DFT results

With PBE+D3(BJ), we obtain for AlBP2 (space group Imm2) a density of 2.345 g/cm³, a mean distance to the nearest neighbour of 2.059 Å, a lattice constant a of 3.305 Å, a lattice constant b of 30.02 Å, a lattice constant c of 5.696 Å and a mean distance from P to its nearest neighbour of 2.009 Å.
Calculations on ordered HfSi0.75Ge0.25O4 (space group P-43m) with PBE yield a density of 3.261 g/cm³, a mean distance to the nearest neighbour of 1.706 Å, a lattice constant a of 8.310 Å, a mean distance from Si to its 4 nearest neighbours of 1.635 Å and a mean distance from Ge to its 4 nearest neighbours of 1.745 Å.
Calculations on Co2IrNi4PtSi8 (space group Pm) with PBE yield a density of 7.792 g/cm³, a mean distance to the nearest neighbour of 2.316 Å, a lattice constant a of 5.241 Å, a lattice constant b of 3.340 Å, a lattice constant c of 11.74 Å and a β of the conventional cell of 90.03 °.
With PBE, we obtain for Ba2OPbSr (space group P4/mmm) a density of 6.114 g/cm³, a lattice constant c of 5.294 Å and a mean distance from Sr to its 2 nearest neighbours of 2.647 Å.
With PBE, we obtain for Cd4O3SSbY (space group P4mm) a density of 6.108 g/cm³, a mean distance to the nearest neighbour of 2.316 Å, a lattice constant a of 4.913 Å, a lattice constant c of 8.337 Å, a mean distance from O to its 4 nearest neighbours of 2.371 Å and a mean distance from S to its 4 nearest neighbours of 2.542 Å.
With PBEsol, we obtain for Li16TaNbP8O (space group R3) a density of 2.543 g/cm³, a mean distance to the nearest neighbour of 2.335 Å, a lattice constant a of 7.012 Å, a lattice constant c of 29.85 Å, a mean distance from Ta to its 4 nearest neighbours of 2.362 Å and a mean distance from Nb to its 4 nearest neighbours of 2.362 Å.
With PBE, we obtain for Mg2In3GaO8 (space group R-3m) a density of 5.543 g/cm³, a mean distance to the nearest neighbour of 2.065 Å, a lattice constant a of 6.327 Å, a lattice constant c of 15.32 Å, a mean distance from Ga to its 6 nearest neighbours of 2.079 Å and a mean distance from In to its 6 nearest neighbours of 2.196 Å.
Calculations on ordered Bi4Te0.5Se2.5 (space group P2/m) with PBE+D3(BJ) yield a density of 8.539 g/cm³, a mean distance to the nearest neighbour of 2.973 Å, a lattice constant a of 7.448 Å, a lattice constant b of 4.311 Å, a lattice constant c of 13.53 Å and a β of the conventional cell of 100.9 °.
With PBE+D3(BJ), we obtain for Pb3SiGe2Cl18 (space group R32) a density of 3.295 g/cm³, a mean distance to the nearest neighbour of 2.373 Å, a lattice constant a of 11.80 Å, a lattice constant c of 17.97 Å, a mean distance from Ge to its 6 nearest neighbours of 2.332 Å and a mean distance from Si to its 6 nearest neighbours of 2.236 Å.
Calculations on MgO3Zr (space group R-3) with PBE yield a density of 4.576 g/cm³, a lattice constant a of 5.370 Å and a mean distance from Zr to its 6 nearest neighbours of 2.130 Å.
Calculations on CoFe3Ti4 (space group Im-3m) with PBE yield a density of 6.682 g/cm³, a mean distance to the nearest neighbour of 2.564 Å, a lattice constant a of 5.922 Å, a mean distance from Fe to its 8 nearest neighbours of 2.564 Å and a mean distance from Co to its 8 nearest neighbours of 2.564 Å.
With PBE, we obtain for ordered K0.5Na0.5Ta0.5Nb0.5O3 (space group Pmm2) a density of 5.547 g/cm³, a mean distance to the nearest neighbour of 2.098 Å, a lattice constant a of 5.641 Å, a lattice constant b of 5.643 Å, a lattice constant c of 4.062 Å and a mean distance from K to its 12 nearest neighbours of 2.847 Å.
With LDA, we obtain for BrCl4Cs2ITi (space group I4mm) a density of 4.180 g/cm³, a mean distance to the nearest neighbour of 2.655 Å, a lattice constant a of 7.393 Å, a lattice constant c of 9.629 Å, a mean distance from I to its nearest neighbour of 2.747 Å and a mean distance from Cl to its nearest neighbour of 2.317 Å.
Calculations on Cl9Cs3Pb2Sr (space group P-3m1) with r²SCAN yield a density of 3.689 g/cm³, a mean distance to the nearest neighbour of 3.066 Å, a lattice constant a of 8.029 Å, a lattice constant c of 9.835 Å, a mean distance from Pb to its 6 nearest neighbours of 2.842 Å and a mean distance from Sr to its 6 nearest neighbours of 2.833 Å.
Calculations on Ga4RbSe4Te4Tl3 (space group C222) with PBEsol yield a density of 6.644 g/cm³, a mean distance to the nearest neighbour of 2.717 Å, a lattice constant a of 11.45 Å, a lattice constant b of 11.80 Å, a lattice constant c of 6.676 Å and a mean distance from Tl to its 10 nearest neighbours of 3.455 Å.
With r²SCAN, we obtain for Cs2PbCdBr5Cl (space group Pmmm) a density of 4.533 g/cm³, a mean distance to the nearest neighbour of 3.001 Å, a lattice constant a of 5.716 Å, a lattice constant b of 5.776 Å, a lattice constant c of 11.32 Å and a mean distance from Br to its 2 nearest neighbours of 2.859 Å.